Simulation summary

We ran HSE06 on MgCd3Zn2S6 (P3m1, No. 156) (biaxial ε∥ = -2%, (11-20) plane) and found that its calculated bandgap energy is 2.53 eV.
We ran MACE-MPA-0+D3(BJ) (machine-learned potential) on SrZn7O8 (P3m1) and found that its bulk modulus B is 119 GPa.
We ran GLLB-SC on C4H5N3O2 (P1) (remark: doubtful) and found that its conduction-band effective mass is 4.62 mₑ.
When VNb9 (P4/mmm, No. 123) is calculated with r2SCAN, the volumetric mass density is 8.397 g cm⁻³, the average nearest-neighbor distance is 2.826 Å, the unit-cell edge length a is 3.282 Å, the c-axis length is 16.29 Å and the ⟨dNN⟩ (V site, 8-fold coordination) is 2.771 Å.
We ran N12 on Fe2CoB2 (Immm, No. 71) and found that its D(E) averaged from about 0.2 eV below to about 0.2 eV above EF is 0.802 states/eV per atom, its spin polarisation in the vicinity of the Fermi level is -27.65 % and its largest local spin magnetic moment μ_spin is 1.583 μ_B.
When Ba2SnWS6 (Pmn21) is calculated with PBEsol (remark: doubtful: the gap is so narrow that the bands may be inverted), the conduction-band effective mass is 1.44 mₑ.
We ran HSE06 on UPd2Si2 (I4/mmm) (+3.6% biaxial strain in the (001) plane) (remark: doubtful: the cells may be in different spin or electronic states, so their differences needn't come from the stated change) and found that its D(E) averaged from about 0.4 eV below to about 0.4 eV above EF is 0.361 states/eV per atom.
When LiSr4TaNb2O12 (I4/mmm, No. 139) is calculated with r2SCAN, the mean atomic volume is 13.0 Å3/atom.